First-principles data

Compound; Space group; Theory; Volume dependence of the magnetic moment, ∂ln m/∂ln V; Incompressibility K [GPa]
MnAu₃Te₄; P4̄3m; r2SCAN+rVV10; 0.10; 37.4
LaFe2PN; Cmcm; r²SCAN; 0.91; 130
CoRu₄Ir; Amm2; r²SCAN; 2.47; 314
Ba8Ca; I4/mmm; r²SCAN; -0.18; 8.7
TaCo2B; P21/c; r²SCAN; 3.21; 264
ZrCo₃Ga₂; P3̄m1; r²SCAN; 2.12; 155
La₄Mg₃Co₂; P2/m; r²SCAN; 1.34; 35.3
BaFeN₃; Pmc2₁; r²SCAN; 0.96; 42.3
Mg₅NiPt₆; Immm; r²SCAN; 1.42; 148
Mn₂CoRu; P4/mmm; r²SCAN; 0.81; 194
BaLa₂Zn; P4/mmm; r²SCAN; -0.01; 22.3
Zr₂NiZn; P4/mmm; r²SCAN; 3.17; 121
CrMn₅Fe₂; I4/mmm; r²SCAN; 0.68; 109
CuZn₂MnS₄; I4̄2m; r²SCAN; 0.52; 74.9
Cu4MnCl6F; F-43m; r2SCAN+U; 0.28; 46.6
CaRh₃Cu₂; P6/mmm; r²SCAN; 2.82; 144
Ti₄TaCo₅; P4/mmm; r²SCAN; 1.74; 170
Fe₂Ni₉Ir; P4/mmm; r²SCAN; 0.61; 222
Sr₅P₃; P6₃/mcm; r2SCAN+rVV10; -0.08; 38.4
Sc₂Cr₄Al₃C₃; C2/c; r²SCAN; 1.94; 138
Ti2V2Mo; C2/m; r²SCAN; 17.4; 127
Ba₂Sr; P3̄m1; r²SCAN; 0.34; 9.2
V₄SnC₂As; P6̄m2; r²SCAN; 8.40; 168
YCo₄B₄; P4₂/n; r²SCAN; 15.9; 221
VMnFe6; Pm-3; r²SCAN; 0.94; 145
Ti12TaSn3; Pmmm; r²SCAN; 2.15; 116
Ba₂Sr₇; P3̄1m; r²SCAN; 1.56; 10.6
NaMn₃Cl₈; C2/m; r2SCAN+U+rVV10; 0.07; 17.8
Sr2CaSn2; P4/mbm; r²SCAN; -0.17; 33.3
La₂MnPt₃Si₄; P4̄m2; r²SCAN; 0.73; 133
monoclinic ReO₂; -; r²SCAN; 2.58; 225
CePt₂; Fd3̄m; r²SCAN; 0.52; 156